Computed values

compound & symmetry & case & functional & remark & result \\
\hline
BeAg2SiO4 & I-4 & - & HSE06 & - & HSE06 electron DOS mass 0.43 mₑ; Nv*K* (electrons, HSE06) 1; me* (HSE06, lightest direction) 0.41 mₑ; HSE06 conduction-band effective mass in the heavy-mass direction 0.48 mₑ; assured Fermi surface complexity factor for electrons from HSE06 1; assured DOS mass md* for electrons from HSE06 0.43 mₑ \\
Be3NiTa2 & R-3m & (01-15) face & r2SCAN & - & E_surf 2.74 J/m2 \\
NbTa3Cu2O11 & Cc & temperature: 300 & Boltzmann equation in r2SCAN+U & - & κl,avg at room temperature from r²SCAN+U 1.42 W m-1 K-1; lattice thermal conductivity along the least conductive direction at room temperature (BTE, r2SCAN+U) 1.24 W m-1 K-1; κ_lat anisotropy ratio (max/min) at room temperature from BTE calculations using r2SCAN with a Hubbard U correction 1.31; mode-averaged phonon linewidth normalized by frequency at room temperature in r2SCAN with a Hubbard U correction 4.7 %; coherence fraction κC/κL at room temperature (r2SCAN+U, BTE) 51.23 % \\
Pd5As2Se8 & C2/c & - & r2SCAN+rVV10 & - & heat of formation -0.32 eV per atom \\
CuPbTlSiO4 & P21 & - & r2SCAN+U & - & shear elastic modulus 13 GPa; Young's modulus E 33 GPa \\
Ca2LiSbO & P4/mmm & (101) face & r2SCAN+rVV10 & may be polar & E_surf 1.58 J/m2 \\
MnP-type PtGe & Pnma & - & r2SCAN, for the best-conducting or the mean polarisation & above a zero of ε1 at 1.42 eV that is too damped to count & lowest plasmon energy for the most conductive or the average polarisation 19.13 eV \\
MgSn6Ge7Te14 & R3 & - & r2SCAN+rVV10 & - & minimum optical vibrational frequency 32 1/cm; highest zone-centre vibrational frequency including the LO shift 182 1/cm \\